First-principles data

hydroxylated α-cristobalite SiO2(101) (single silanols, 4.9 OH/nm²), band of the O-H stretch of hydrogen-bonded OH bonded to Si (one mode per cell) at the reacting site before the step O-Ru(EtCp)* + N2H4 → O-Ru(NHNH2)* + EtCpH (earlier: Ru(EtCp)(dmpd) binds at O-H and loses dmpd as Hdmpd; dmpd = 2,4-dimethylpentadienyl), A_cell = 1.6 nm²; r2SCAN+rVV10; average length of the stretching bonds 0.977 angstrom; Cartesian interatomic force constant along the bond 43.2 eV/Å²; H-bond length d(H···O) 2.08 angstrom
α-Al2O3(0001) (hydroxylated, bridging OH: 15.3 nm⁻²), band of the antisymmetric Al-O stretch of OH bonded to two Al (one mode per cell) at the reacting site after the step Ru(chd)(CO)3 → Ru(chd)(CO)2* + CO (chd = 1,3-cyclohexadiene), A_cell = 1.4 nm²; r2SCAN+rVV10 (remark: the product may have lower forms); average length of the stretching bonds 1.880 angstrom; Cartesian interatomic force constant along the bond 6.8 eV/Å²
amorphous InGaZnO4 with a surface OH density of 6.9 nm⁻², band of the Sn-O stretch of O bonded to Ga, In and Sn (mixed with the In-O stretch of O bonded to Ga, In and Sn; Ga-O stretch of O bonded to Ga, In and Sn; one mode per cell) at the reacting site after the step O-SnMe3* + H2O → O-SnMe2(OH)* + CH4 (earlier: SnMe4 binds at O-H and loses Me as CH4), A_cell = 1.2 nm²; rev-vdW-DF2 (remark: one small patch, and a learned potential made the glass; the product may have lower forms); average length of the stretching bonds 2.058 angstrom
bare W(110) surface, band of the symmetric C-H stretch of CH2 bonded to C and S (one mode per cell) at the reacting site after the step EtSH → SEt* + H* (EtSH dissociates at a bond to H), A_cell = 1.1 nm²; r2SCAN+rVV10 (remark: the product may have lower forms); average length of the stretching bonds 1.092 angstrom; Cartesian interatomic force constant along the bond 30.6 eV/Å²
β-Si3N4(0001) with 6.0 NH2 and 6.0 NH per nm², band of the antisymmetric N-H stretch of hydrogen-bonded NH2 bonded to Hf and Si (mixed with the N-H stretch of weakly hydrogen-bonded NH2 bonded to Hf and Si; one mode per cell) at the reacting site after the step N-H* + HfI4 → N-HfI3* + HI, 1.5 nm² cell; rev-vdW-DF2 (remark: the product may have lower forms); average length of the stretching bonds 1.027 angstrom
bare rutile SnO2(110), band of the Sn-Cl stretch of Cl bonded to Sn (one mode per cell) at the reacting site after the step HfCl4 → HfCl3* + Cl*, 1.3 nm² cell; DFT-PBEsol (remark: the product may have lower forms); average length of the stretching bonds 2.354 angstrom
bare monoclinic WO3(001), band of the symmetric Mo-O stretch of O bonded to Mo and W (one mode per cell) at the reacting site after the step MoO2Cl2 → MoO2Cl* + Cl*, 1.1 nm² cell; rev-vdW-DF2 (remark: the product may have lower forms); average length of the stretching bonds 1.749 angstrom
bare Cu(111) surface, band of the symmetric Ru-C stretch of CH bonded to two C and Ru (one mode per cell) at the reacting site after the step RuCp2 → Ru(C5H5)* + C5H5*, A_cell = 0.9 nm²; rev-vdW-DF2 (remark: the product may have lower forms); average length of the stretching bonds 2.168 angstrom
hydroxylated monoclinic HfO2(-111) slab carrying 2.3 bridging and 2.3 terminal OH groups per square nanometer, band of the Ta-Cl stretch of Cl bonded to Ta (one mode per cell) at the reacting site after the step O-H* + TaCl5 → O-TaCl4* + HCl, A_cell = 1.3 nm²; rev-vdW-DF2 (remark: the product may have lower forms); average length of the stretching bonds 2.332 angstrom
ruthenium(0001) carrying a quarter monolayer of oxygen in hcp hollows, (2×2), band of the C-C stretch of CH bonded to two C and Pt (mixed with the bend of CH bonded to two C and Pt; C-C stretch of CH2 bonded to C and Ru; the 4th highest in wavenumber of 4 such; one mode per cell) at the reacting site after the step Pt(MeCp)Me3 → C9H15Pt* + H* (Pt(MeCp)Me3 dissociates at a C-H bond of the ring's methyl), A_cell = 1.0 nm²; r2SCAN+rVV10 (remark: the product may have lower forms); average length of the stretching bonds 1.424 angstrom; Cartesian interatomic force constant along the bond 27.9 eV/Å²; portion of the band attributable to the stated motion 29 %
AlN(10-10), with one OH on each top Al and one H on each top N, band of the Al-O stretch of OH bonded to Al (2 modes per cell) at the reacting site after the step O-H* + MoO2Cl2 → O-MoO2Cl* + HCl, 0.9 nm² cell; r2SCAN+rVV10 (remark: the product may have lower forms); average length of the stretching bonds 1.730 angstrom; Cartesian interatomic force constant along the bond 19.8 eV/Å²; portion of the band attributable to the stated motion 69 %
H-terminated Si(110) (apart from the reaction site), band of the Ge-H stretch of GeH bonded to Ge and two Si (one mode per cell) at the reacting site after the step AsH3(g) → AsH2* + H* (at two bonded surface atoms (bare Ge and bare Ge)), A_cell = 1.3 nm²; DFT-PBEsol (remark: the product may have lower forms); average length of the stretching bonds 1.550 angstrom